Simulation summary

- tetragonal Ti₃Se₂ (I4/mmm, #139): rVV10 incompressibility 58 GPa
- monoclinic Ga₃BNAs₃ (Cm, #8), (010) surface plane, 3.7 Å thick: HSE06 electron affinity (EA) 3.25 eV
- Pd4Pt4Si3Ge (I4mm): PBEsol calculated band-gap energy 0.00 eV
- tetragonal Sr₂Pd₅AuGa₂ (P4mm, #99): PBEsol DOS near EF (about ±0.4 eV) 0.353 states/eV per atom
- MgLaGa2Al (I-4m2), (100) surface, 10.8 Å film: HSE06 calculated band-gap energy 0.00 eV
- rhombohedral MgAu₄CuAl₂ (R-3m, #166), (10-10) surface plane, 6.4 Å thick: HSE06 (remark: doubtful: the cells may differ in a second way, such as a distortion that only some of them made, so their differences needn't come from the stated change) DOS near EF (about ±0.2 eV) 0.252 states/eV per atom
- tetragonal Na₂MnSiSe₄ (P-4, #81), neutral antisite Si on the Mn sublattice (Si_Mn) (site 2 of 2), 32-site supercell: r2SCAN mean radial displacement of the defect's first coordination shell (positive outward) 0.151 Å, maximum host-atom displacement 0.375 Å
- orthorhombic BiGaO₃ (Pmc2₁, #26), (010) surface plane, 17.6 Å thick: r2SCAN electron affinity (EA) 3.72 eV
- monoclinic ordered Sn₀.₅Ge₀.₅Se (P2₁/m, #11), nanosheet, number of layers: 2: r²SCAN+rVV10 avg. NN distance rNN 2.608 Å, out-of-plane distance between the outermost atoms 8.627 Å, mean layer spacing 5.628 Å
- UB₂O₆, neutral O monovacancy (V_O) (next to 1 U) in a sheet, 27-site supercell: PBEsol (remark: doubtful) electron affinity (EA) 5.29 eV
- monoclinic Cd₄ZnS₃Se₂ (Cm, #8), (010) surface plane, 6.2 Å thick: r2SCAN ionization potential 6.02 eV
- Pt3CuAl2 (P4/mmm), (110) surface, 6.0 Å film: MACE-MPA-0 (machine-learned potential) γ_surf 1.34 J m⁻²